According to r2SCAN with semicore states, an O atom (bonded to 1 In and 2 Ga at 1.81 to 2.10 Å) in amorphous phase of InGaZnO4 (3 K/ps quench) (defect-free, quenched sample 3) (remark: such values missed their lab check; a learned potential made the glass) has a ¹⁷O QCC (C_Q) of 3.68 MHz.